Simulation summary

NaScSe₂ (P3̄m1) by r2SCAN -> calculated band gap 1.6 eV
SrInF₅ (P1̄) by GW (G₀W₀@HSE06) -> calculated band gap 8.0 eV
TlCdRhCl₆ (P312) by r2SCAN -> calculated band gap 2.0 eV
NbCo₂Cu (Fm3̄m), (001) in-plane biaxial strain of +1.5% by HSE06 -> calculated band gap 0.0 eV